{"formula": "(10-10)-oriented AlPd3Sc2 surface", "sg": "P-3m1, No. 164", "case": "7.8 Å thick", "xc": "PBEsol", "density of states within about 0.2 eV of the Fermi level [states/eV per atom]": 0.665}
{"formula": "(100)-oriented Ag5Au3 surface", "sg": "I-4m2, No. 119", "case": "6.1 Å thick", "xc": "PBEsol", "density of states within about 0.2 eV of the Fermi level [states/eV per atom]": 0.338}
{"formula": "(110)-oriented AgBaPdSr surface", "sg": "F-43m, No. 216", "case": "13.5 Å thick", "xc": "MS1", "density of states within about 0.2 eV of the Fermi level [states/eV per atom]": 0.630}
{"formula": "(100)-oriented Pd8Sb2Sn surface", "sg": "C2/m, No. 12", "case": "13.8 Å thick", "xc": "PBEsol", "density of states within about 0.2 eV of the Fermi level [states/eV per atom]": 0.450}
{"formula": "Mg3Ni4Sc", "sg": "P4/mmm, No. 123", "xc": "GAM", "density of states within about 0.2 eV of the Fermi level [states/eV per atom]": 0.605}
{"formula": "(100)-oriented Cu7GaSi2 surface", "sg": "I4/mmm, No. 139", "case": "7.9 Å thick", "xc": "HSE06", "density of states within about 0.2 eV of the Fermi level [states/eV per atom]": 0.276}
{"formula": "(10-11)-oriented hexagonal B2V surface", "case": "7.8 Å thick", "xc": "HSE06", "density of states within about 0.2 eV of the Fermi level [states/eV per atom]": 0.176}
{"formula": "(100)-oriented FeScSi surface", "sg": "I4/mmm, No. 139", "case": "3.8 Å thick", "xc": "HISS", "density of states within about 0.2 eV of the Fermi level [states/eV per atom]": 0.301, "spin polarisation near the Fermi level [%]": -22.16, "largest spin moment on one atom [μB]": 3.021}